Calculated properties

crystal & system & method & remark & binding energy against the free atom (positive if bound) [eV] \\
\hline
single Cu adatom on α-cristobalite SiO2(101) with 4.9 F per nm² & prior to any reaction with the substrate & HSE06+D3(BJ)//r²SCAN+rVV10 & the same calculation in r2SCAN+rVV10 missed its lab check & 0.22 \\
single Sb atom adsorbed on Ru(0001) & prior to any reaction with the substrate & PBEsol & the same calculation in r2SCAN+rVV10 missed its lab check & 4.91 \\
lone Ru adatom on W(110) with 0.5 ML of O preadsorbed at threefold hollows in a (2×1) pattern & with any surface reaction taken into account & RPBE & the same calculation in r2SCAN+rVV10 missed its lab check; it reacts with the surface, and a lower structure may well be missing & 4.43 \\
a single Mo adatom on monolayer 1T-SnS2 & unreacted with the surface & HSE06+D3(BJ)//r²SCAN+rVV10 & the same calculation in r2SCAN+rVV10 missed its lab check & 3.83 \\